Calculated properties

| compound | space group | case | functional | remark | substitution energy [eV] |
|---|---|---|---|---|---|
| D022 TaPd3 | I4/mmm | Mo substituting for Pd (site 1 of 2), 1 in 27 | SevenNet-l3i5 (machine-learned potential) | - | 1.15 |
| HfSnS2Te2 | Cm | As substituting for Te (site 3 of 3), 1 in 12 | DFT-HSE06 | doubtful: it includes the strain energy of another functional's geometry | 1.17 |
| wurtzite cadmium telluride | - | copper-on-cadmium substitution (Cu_Cd), 1-in-18 replacement | DFT-HSE06 | - | 1.70 |
| tetragonal BaMgGa | P4/nmm | silicon-on-gallium substitution (Si_Ga), 1-in-8 replacement | DFT-PBEsol | - | -0.22 |
| triclinic LuAlNb₂O₈ | P1 | hafnium-on-niobium substitution (Hf_Nb) (6-fold site), 1-in-6 replacement | DFT-r2SCAN | doubtful: two programs disagree under PBEsol | 0.43 |
| tetragonal CaZrMn₄Si₄ | P4/mmm | tantalum-on-zirconium substitution (Ta_Zr), 1-in-4 replacement | PET-OMat-S (machine-learned potential) | - | 1.64 |
| cubic TbRuGa₃ | Pm3̄m | copper-on-ruthenium substitution (Cu_Ru), 1-in-6 replacement | SevenNet-l3i5 (machine-learned potential) | - | 0.25 |
| Sr4PSe2 | Cmcm | S substituting for P, 1 in 6 | PET-OMAD-S (machine-learned potential) | - | -1.12 |